We ran r2SCAN meta-GGA on a hafnium dopant on a scandium site (Hf_Sc) (12-fold site) in ZnSc6Sb2 in #189 (5.56% Hf) and found that its lattice parameter a is 7.739 Å, its lattice parameter c is 3.912 Å, its average nearest-neighbor distance at the 12-coordinate dopant site is 3.154 Å and its ΔV_atom/V_atom is -0.510 %.